With r2SCAN+SOC, we obtain for a La-for-Ba substitution in Ba2Nb5O9 (P4/mmm) (on 1 of 4 sublattice sites) a density of electronic states g(E) within roughly 0.4 eV on either side of the Fermi level of 0.235 states/eV per atom.

With rSCAN, we obtain for a Pt-for-Ag substitution in Au5Ag (P-6m2) (on 1 of 4 sublattice sites) (remark: doubtful) a density of electronic states g(E) within roughly 0.4 eV on either side of the Fermi level of 0.326 states/eV per atom.

With TM, we obtain for KReCl6 (Fm-3m) a density of electronic states g(E) within roughly 0.4 eV on either side of the Fermi level of 0.512 states/eV per atom, a spin polarization ratio near the Fermi energy of 99.54 % and a max. atomic spin moment ms of 1.525 Bohr magnetons.

With DFT-HSE06, we obtain for 1T-HfTe2 (P-3m1) a density of electronic states g(E) within roughly 0.4 eV on either side of the Fermi level of 0.129 states/eV per atom.

Calculations on TiNb7Al4C4 (P3m1) with DFT-r2SCAN yield a density of electronic states g(E) within roughly 0.4 eV on either side of the Fermi level of 0.355 states/eV per atom.

With DFT-HSE06, we obtain for Ir substituting for Ta in rock-salt TaC (Fm-3m) (1 in 16) a density of electronic states g(E) within roughly 0.4 eV on either side of the Fermi level of 0.263 states/eV per atom.

With DFT-PBEsol, we obtain for As substituting for Mn in MnAl6 (Cmcm) (1 in 4) a density of electronic states g(E) within roughly 0.4 eV on either side of the Fermi level of 0.413 states/eV per atom.

Calculations on CoSn2 (I4/mcm) with LDA (VWN) yield a density of electronic states g(E) within roughly 0.4 eV on either side of the Fermi level of 0.589 states/eV per atom.

With HISS, we obtain for Bi substituting for Hf (site 1 of 2) in Hf2ZrTaS8 (P2/m) (1 in 4) a density of electronic states g(E) within roughly 0.4 eV on either side of the Fermi level of 0.230 states/eV per atom.

With revTPSS, we obtain for Ca2Au10AlGa (P-4m2) a density of electronic states g(E) within roughly 0.4 eV on either side of the Fermi level of 0.348 states/eV per atom.

Calculations on a Ge-for-W substitution in hP12-WB2 (on 1 of 16 sublattice sites) with optPBE-vdW yield a density of electronic states g(E) within roughly 0.4 eV on either side of the Fermi level of 0.308 states/eV per atom.

With DFT-r2SCAN, we obtain for TiVO3 (P1) (remark: not the ground state) a density of electronic states g(E) within roughly 0.4 eV on either side of the Fermi level of 0.334 states/eV per atom, a spin polarization ratio near the Fermi energy of -4.71 % and a max. atomic spin moment ms of 1.877 Bohr magnetons.